BiRuO3 (space group R3c), +0.8% biaxial strain in the (0001) plane; PBE; relative change in the (0001) interplanar spacing -1.046 %
rhombohedral ZnNi3O4 (space group R-3m), ε_biax = +1% in the (0001) plane; PBEsol; relative change in the (0001) interplanar spacing -1.195 %
LaLuO3 (space group P3m1), +0.75% biaxial strain in the (0001) plane; PBEsol; relative change in the (0001) interplanar spacing -0.860 %
trigonal VW2NbS8 (space group P3m1), ε_biax = +2.25% in the (0001) plane; PBE+D3(BJ); relative change in the (0001) interplanar spacing -0.633 %
rhombohedral In2SbBi (space group R3m), ε_biax = -1.6% in the (0001) plane; PBEsol; relative change in the (0001) interplanar spacing 1.153 %
trigonal Lu2YSc3O9 (space group P3m1), ε_biax = +1.5% in the (0001) plane; r²SCAN; relative change in the (0001) interplanar spacing -1.722 %
rhombohedral ScInN2 (space group R-3m), ε_biax = -1% in the (0001) plane; PBE; relative change in the (0001) interplanar spacing 0.527 %
Mn2IrCoGe2 (space group P-6m2), +2% biaxial strain in the (0001) plane; PBEsol; relative change in the (0001) interplanar spacing -0.988 %
trigonal WMoAl10 (space group P312), ε_biax = -1% in the (0001) plane; PBEsol; relative change in the (0001) interplanar spacing 0.429 %
rhombohedral Bi2FeAlO6 (space group R3), ε_biax = +1.5% in the (0001) plane; PBE; relative change in the (0001) interplanar spacing -0.697 %
trigonal HfSSe (space group P3m1), ε_biax = +2% in the (0001) plane; PBE+D3(BJ); relative change in the (0001) interplanar spacing -0.846 %
ZrNI (space group R-3m), -1.5% biaxial strain in the (0001) plane; PBE+D3(BJ); relative change in the (0001) interplanar spacing 0.800 %
rhombohedral LaN3O6 (space group R3m), ε_biax = -1.2% in the (0001) plane; PBEsol; relative change in the (0001) interplanar spacing 1.058 %
In3GaTe4 (space group P3m1), -2% biaxial strain in the (0001) plane; r2SCAN+D3(BJ); relative change in the (0001) interplanar spacing 1.468 %
hexagonal Ti4AlGeC2 (space group P-6m2), ε_biax = +1.2% in the (0001) plane; PBE; relative change in the (0001) interplanar spacing -0.577 %
Ga4TeSeS2 (space group P3m1), -3% biaxial strain in the (0001) plane; PBE+D3(BJ); relative change in the (0001) interplanar spacing 1.659 %